Q: What does DFT-r2SCAN give for Cs2Mo7O22 in C2/c?
A: The Vzz(Cs) is 3.12 ×10²¹ V/m², the EFG asymmetry parameter η at the Cs site is 0.29, the unsigned quadrupole coupling constant (QCC) of Cs is 0.259 MHz and the maximum cesium nuclear quadrupole resonance (NQR) frequency is 0.055 MHz.

Q: What does r2SCAN+U shifted to the HSE06 gap give for BiFeF6 in R-3?
A: The ordinary index no at 589 nm (E ⊥ c) is 1.67 and the refractive index nc at 589 nm is 1.69.

Q: What does DFT-r2SCAN give for Sr2MgAu3Zn4 in P-4m2?
A: The unsigned quadrupole coupling constant (QCC) of Mg is 2.33 MHz and the maximum magnesium nuclear quadrupole resonance (NQR) frequency is 0.698 MHz.

Q: What does DFT-r2SCAN give for Ba2Au4Ga3Bi in P-4m2?
A: The average QTAIM atomic volume of Ba is 26.1 Å³, the average QTAIM atomic volume of Au is 27.7 Å³, the average QTAIM atomic volume of Ga is 18.0 Å³ and the average QTAIM atomic volume of Bi is 28.3 Å³.

Q: What does DFT-r2SCAN give for Sr2Au9Zn3 in C222?
A: The plasma frequency is 4.83 eV, the r.m.s. Fermi speed is 8.45 ×10⁵ m/s, the bulk resistivity × electron mean free path is 19.1 ×10⁻¹⁶ Ω m², the smallest intraband plasma frequency is 4.74 eV, the ħω_p (max) is 4.90 eV and the resistivity–mean free path product along the best axis is 18.9 ×10⁻¹⁶ Ω m².

Task: estimate the r2SCAN+rVV10 shifted to the HSE06 gap result for C18H10N2O2S2 in Cc.
Answer: 589 nm refractive index for polarization 14° off the c-axis 1.76, real part of the refractive index at 589 nm with the electric field 16° off the a axis 2.47 and refractive index n along [010] at λ = 589 nm 2.99

Q: What does DFT-r2SCAN give for VRhP in Pnma?
A: The B/G ratio is 1.82, the longitudinal sound velocity vL is 6.73 km s⁻¹, the vt is 3.79 km s⁻¹, the mean sound velocity vm is 4.21 km s⁻¹, the Debye temperature (ΘD) is 530 K and the κph,min is 1.4 W m-1 K-1.

Q: What does DFT-HSE06 give for TmSeF in Pnma (remark: 4f levels left out)?
A: The calculated VBM–CBM gap is 3.83 eV.

Q: What does DFT-r2SCAN give for BaZn2(PO4)2 in P21/c?
A: The first-neighbor distance r(P–O) is 1.53 Å, the first-neighbor distance r(Zn–O) is 1.91 Å and the first-neighbor distance r(Ba–O) is 2.71 Å.

Q: What does DFT-r2SCAN give for Ca2Pt5Ag5 in Pmmm?
A: The shortest Pt–Pt bond length is 2.67 Å, the first-neighbor distance r(Pt–Ag) is 2.74 Å and the first-neighbor distance r(Ca–Ag) is 3.09 Å.

Task: estimate the DFT-r2SCAN result for Pd12PtZn3 in P4/mmm.
Answer: unscreened Drude plasma frequency ħω_p 4.72 eV, minimum unscreened plasma energy over polarizations 4.12 eV, −Re(ε)/Im(ε) at a wavelength of 633 nm 0.79, solar absorptance αs (opaque) 28 %, light transmittance τv of a 10 nm layer 26 % and bandwidth of hyperbolic dispersion 0.00 eV

Task: estimate the r2SCAN+rVV10 result for C5H4CoNO3P in P21/c.
Answer: C46 -8.5 GPa

Task: estimate the r2SCAN+rVV10 result for InH2 in P1.
Answer: formation enthalpy 0.07 eV per atom

Task: estimate the DFT-HSE06 result for Mg2AuN in R-3m.
Answer: calculated E_gap with SO coupling 0.00 eV

Q: What does DFT-HSE06 give for Na2CrNpSe4 in P2/m?
A: The calculated VBM–CBM gap is 0.50 eV.

Q: What does DFT-r2SCAN give for Hf2ZrRu3 in P4/mmm?
A: The average Hf Bader charge is 1.58 e, the average Zr Bader charge is 1.56 e and the average Ru Bader charge is -1.57 e.

Q: What does DFT-r2SCAN give for Ba2AlF7 in C2/c?
A: The CBM effective mass is 0.54 m_e.

Task: estimate the DFT-r2SCAN result for Y4NSe2S in P2/m.
Answer: Y 4d orbital occupancy per atom 1.8, EF-referenced center of mass of the occupied Y 4d partial DOS -3.40 eV, N 2p orbital occupancy per atom 4.1, EF-referenced center of mass of the occupied N 2p partial DOS -4.00 eV, Se 4p orbital occupancy per atom 4.7 and EF-referenced center of mass of the occupied Se 4p partial DOS -4.61 eV

Q: What does DFT-r2SCAN give for BaAu2As2 in C2/m?
A: The DOS(EF) is 0.41 per eV per atom.

Q: What does r2SCAN+rVV10 give for Ca8NiCu2 in C2/m?
A: The formation enthalpy is 0.04 eV per atom.

Q: What does r2SCAN+rVV10 give for La2NiSb2 in P63/mmc (remark: metallic, and in good metals electrons carry most of the heat)?
A: The B/G ratio is 2.13, the longitudinal sound velocity vL is 4.20 km s⁻¹, the vt is 2.25 km s⁻¹, the mean sound velocity vm is 2.52 km s⁻¹, the Debye temperature (ΘD) is 247 K and the κph,min is 0.53 W m-1 K-1.

Q: What does DFT-r2SCAN give for Ni2IrInB in P4/mmm?
A: The unscreened Drude plasma frequency ħω_p is 4.06 eV, the minimum unscreened plasma energy over polarizations is 3.86 eV, the lowest plasmon energy is 15.28 eV, the −Re(ε)/Im(ε) at a wavelength of 633 nm is 0.10, the solar absorptance αs (opaque) is 47 % and the light transmittance τv of a 10 nm layer is 30 %.

Task: estimate the r2SCAN+rVV10 result for Ba2PtGaN in P21/m.
Answer: DOS(EF) 0.24 per eV per atom

Q: What does r2SCAN+rVV10 give for C14H8Cl2N4O2 in C2/m?
A: The formation enthalpy is -0.08 eV per atom.

Q: What does DFT-r2SCAN give for V2WMo in P4/mmm?
A: The ε″ (interband, 3 eV) is 21 and the ε″ (interband, 5 eV) is 20.

Task: estimate the DFT-r2SCAN result for TiPdAuZn in F-43m.
Answer: formation enthalpy -0.48 eV per atom

Q: What does DFT-r2SCAN give for Hf2WPd in P4/mmm?
A: The formation enthalpy is -0.35 eV per atom.

Q: What does r2SCAN shifted to the HSE06 gap give for BiZnF5 in P21/c?
A: The E_onset (direct absorption, α = 1/μm) is 6.43 eV, the calculated absorption edge offset above Eg is 0.49 eV, the E_onset (direct absorption, α = 10/μm) is 6.79 eV, the optical absorption coefficient for vertical transitions at a wavelength of 589 nm is 0.00 per μm and the theoretical maximum power conversion efficiency of a 0.5 μm thick solar cell from direct absorption is 0.0 %.

Task: estimate the r2SCAN+rVV10 result for Sn4BiSb in Pmmm.
Answer: shear modulus 22.2 GPa, Young's modulus of elasticity 58.8 GPa, Poisson ratio (ν) 0.32, density 7.83 g/cc, bulk modulus 55.7 GPa and universal elastic anisotropy index 2.2

Task: estimate the DFT-r2SCAN result for La2Pt3Zn2 in Cmcm.
Answer: plasma frequency 2.96 eV, r.m.s. Fermi speed 3.52 ×10⁵ m/s, bulk resistivity × electron mean free path 21.6 ×10⁻¹⁶ Ω m², smallest intraband plasma frequency 2.85 eV, ħω_p (max) 3.15 eV and resistivity–mean free path product along the best axis 18.9 ×10⁻¹⁶ Ω m²

Q: What does DFT-r2SCAN give for Sr2Pd4Ga3Sb in P-4m2?
A: The reflectivity at 450 nm is 53 %, the reflectivity at 550 nm is 67 %, the reflectivity at 633 nm is 72 % and the reflectivity at 650 nm is 72 %.

Task: estimate the r2SCAN+rVV10 result for Ag6TaNbS8 in P-4m2.
Answer: VB1–VB2 splitting 0.00 eV